Calculated properties

crystal  space group  case  functional  remark  result
tetragonal AlPt3Ca2Ge4  P-4m2  neutral Pt antisite on the Ge site (PtGe) (site 3 of 3), supercell of 30 atoms  DFT-PBEsol  -  electronic density of states near the Fermi level (within about 0.4 eV) 0.441 states/eV per atom
NiAs-type TiSe  P63/mmc  Y substituting for Ti, 1 in 18  DFT (LDA)  -  electronic density of states near the Fermi level (within about 0.4 eV) 0.756 states/eV per atom
Sr2AlNbO6  Fm-3m  As substituting for Nb, 1 in 4  r²SCAN+D3(BJ)-ATM  doubtful: it includes the strain energy of another functional's geometry  ΔE_sub 5.98 eV
CdSnZnO3  P21/m  -  r²SCAN+D3(BJ)  -  average volume per atom 13.6 A^3/atom
Hf2Zr2Nb3N7  C2/m  (100) surface, 9.9 Å film  optB88-vdW  doubtful: it includes the strain energy of another functional's geometry  specific surface energy 2.28 J/m^2
trigonal Zr2HfS6  P-31m  -  DFT-PBEsol  -  calculated band gap 0.83 eV
trigonal ZrHf3S5Se3  P3m1  neutral S vacancy defect (VS) (site 5 of 5), pure-element reservoirs, 36-atom supercell  r²SCAN+D3(BJ)-ATM  doubtful: it includes the strain energy of another functional's geometry  energy of formation 4.45 eV
IrRhNi2Al4  R-3m  (11-20) surface, 4.2 Å film  DFT-HSE06  -  calculated band gap 0.00 eV